Computed values

compound & symmetry & case & theory & remark & lowest plasmon energy (best-conducting or mean polarization) [eV] \\
\hline
K14Cu30Au15 & P4/mmm & wavelength: 633, thickness: 10 & r2SCAN, for the best-conducting or the mean polarisation & - & 1.54 \\
Li3Ge & P63/mcm & - & r2SCAN, for the best-conducting or the mean polarisation & - & 3.57 \\
Rb2LiCu5Se6 & P-4m2 & - & r2SCAN, for the best-conducting or the mean polarisation & - & 2.03 \\
Sr7LaBi6Br2 & P4/mmm, No. 123 & - & r2SCAN+rVV10, for the best-conducting or the mean polarisation & above a zero of ε1 at 1.37 eV that is too damped to count & 8.45 \\
SnGeSbP & P4mm & - & r2SCAN, for the best-conducting or the mean polarisation & - & 16.03 \\
In7Se2S7 & C2/m, No. 12 & - & r2SCAN+rVV10, for the best-conducting or the mean polarisation & - & 1.65 \\
Rb3CuAu3 & Cmcm, No. 63 & - & r2SCAN, for the best-conducting or the mean polarisation & - & 5.96 \\
RaTaO3 & Pm-3m, No. 221 & - & r2SCAN, for the best-conducting or the mean polarisation & - & 2.21 \\
C17H50Br & P1, No. 1 & - & r2SCAN, for the best-conducting or the mean polarisation & above a zero of ε1 at 0.50 eV that is too damped to count & 2.35 \\
CsNdCuTe3 & P21/m & - & r2SCAN, for the best-conducting or the mean polarisation & above a zero of ε1 at 1.21 eV that is too damped to count & 11.28 \\
C15 Laves phase BaPd2 & - & - & r2SCAN, for the best-conducting or the mean polarisation & above a zero of ε1 at 0.33 eV that is too damped to count & 8.06 \\
CaLa4O6 & C2/m & - & r2SCAN, for the best-conducting or the mean polarisation & - & 2.03 \\
Sn2TaSe2 & P63/mmc, No. 194 & - & r2SCAN, for the best-conducting or the mean polarisation & above a zero of ε1 at 4.21 eV that is too damped to count & 18.34 \\
Cu11Zn4GeSe16 & R3m, No. 160 & wavelength: 555, thickness: 200 & r2SCAN, for the best-conducting or the mean polarisation & - & 1.95 \\
Pd4ZnAl3 & I4/mmm & - & r2SCAN, for the best-conducting or the mean polarisation & above a zero of ε1 at 2.68 eV that is too damped to count & 18.11 \\
HfZrN2 & R-3m & wavelength: 633, thickness: 10 & r2SCAN, for the best-conducting or the mean polarisation & above a zero of ε1 at 0.85 eV that is too damped to count & 15.00 \\
Ba3FeMo2O9 & P4/mmm, No. 123 & wavelength: 555, thickness: 200 & r2SCAN, for the best-conducting or the mean polarisation & above a zero of ε1 at 0.60 eV that is too damped to count & 1.76 \\
InSb4Te7 & P-3m1, No. 164 & - & r2SCAN+rVV10, for the best-conducting or the mean polarisation & above a zero of ε1 at 0.22 eV that is too damped to count & 16.09 \\
IrB & P-6m2 & - & r2SCAN, for the best-conducting or the mean polarisation & above a zero of ε1 at 3.98 eV that is too damped to count & 13.04 \\
SrTm5MgS8 & Immm, No. 71 & - & r2SCAN, for the best-conducting or the mean polarisation & - & 1.92 \\
Rb2Ba2O & P63/mmc & wavelength: 633, thickness: 10 & r2SCAN, for the best-conducting or the mean polarisation & - & 3.56 \\
Sr2LaSi5 & Cmcm, No. 63 & - & r2SCAN+rVV10, for the best-conducting or the mean polarisation & above a zero of ε1 at 2.26 eV that is too damped to count & 13.53 \\
ZnIn22SnO32 & P-42m, No. 111 & wavelength: 555, thickness: 200 & PBEsol, for the best-conducting or the mean polarisation & above a zero of ε1 at 1.46 eV that is too damped to count & 15.71 \\
Li3MgHf8Zr4N16 & I4/mmm, No. 139 & - & r2SCAN, for the best-conducting or the mean polarisation & - & 1.95 \\
Sc3S4 & C2/m, No. 12 & - & r2SCAN, for the best-conducting or the mean polarisation & above a zero of ε1 at 0.93 eV that is too damped to count & 19.06 \\
Mg2Ga & Pnnm & - & r2SCAN, for the best-conducting or the mean polarisation & - & 12.43 \\
NaCuSi & Pnma, No. 62 & - & r2SCAN, for the best-conducting or the mean polarisation & above a zero of ε1 at 0.81 eV that is too damped to count & 13.20 \\
Sr2Y6SbSe7 & Fm-3m, No. 225 & wavelength: 555, thickness: 200 & PBEsol, for the best-conducting or the mean polarisation & above a zero of ε1 at 1.82 eV that is too damped to count & 14.07 \\
LaNi2As2 & I4/mmm & - & r2SCAN, for the best-conducting or the mean polarisation & above a zero of ε1 at 2.23 eV that is too damped to count & 16.05 \\
Ti2Ge3Si & Pmma, No. 51 & - & r2SCAN, for the best-conducting or the mean polarisation & above a zero of ε1 at 0.63 eV that is too damped to count & 18.49 \\
Li3Y13O10N6 & P4/mmm, No. 123 & - & r2SCAN, for the best-conducting or the mean polarisation & - & 2.02 \\
rock-salt HfN & Fm-3m & - & r2SCAN, for the best-conducting or the mean polarisation & - & 3.57 \\